Q: What does r²SCAN give for La6 Pd13 Zn4 [#229]?
A: The relative increase in electrical resistivity with temperature at 300 K is 0.34 % per K, the resistivity ρ at T = 77 K is 9.0 μΩ·cm, the lowest 8 nm nanowire resistivity among the three axes at 300 K is 72 μΩ·cm, the current-weighted carrier mean free path ℓ (300 K) is 6.8 nm, the Drude momentum relaxation time at 300 K is 16 fs and the carrier thermal conductivity at 300 K according to the Wiedemann–Franz law is 17 W/(m K).

Task: estimate the r2SCAN + spin-orbit coupling result for electrons in Na3BO3 [P21/c].
Answer: maximum PF/τ at 300 K 3.0 ×10¹⁰ W/(m K² s), maximum PF/τ at 600 K 8.3 ×10¹⁰ W/(m K² s) and maximum PF/τ at 900 K 15 ×10¹⁰ W/(m K² s)